First-principles data

[r²SCAN] Pt3In2Sb (space group Cmcm), (010) surface, 10.6 Å film: mean distance to the nearest neighbour = 2.693 Å, distance between the film's outermost nuclei = 9.613 Å, shortest distance between two atoms = 2.656 Å
[GGA-PBEsol] Al4CO4 (space group #36), lead incorporated on the aluminum sublattice (Pb_Al) (site 3 of 3), dopant: Pb, 6.25%: net spin moment of the cell = 1 μB, largest spin moment on one atom = 0.290 μB
[HSE06] AgSb3 (space group R-3m), (11-20) surface, 12.6 Å film: work function = 4.50 eV
[HSE06] FrAuCl3 (space group #139), tellurium incorporated on the chlorine sublattice (Te_Cl) (site 1 of 2), 1 of 24 replaced: net spin moment of the cell = 1 μB
[rVV10] MnTe2 (space group #63): lattice constant a = 3.901 Å, lattice constant b = 6.558 Å, lattice constant c = 12.49 Å
[HSE06+D3] SiTe (space group #36), freestanding sheet, 2-layer-thick film: calculated band gap = 1.15 eV; vs experimental value: bulk SiTe (amorphous): optical gap 1.24 eV (mobility edge to mobility edge transition, pump-probe reflectivity)
[rev-vdW-DF2] Ta2CSeTe (space group #156), phosphorus incorporated on the carbon sublattice (P_C), 1 of 7 replaced: density of states within about 0.4 eV of the Fermi level = 0.266 states/eV per atom
[MGGAC] In6As5Sb (space group #2): density of states within about 0.4 eV of the Fermi level = 0.413 states/eV per atom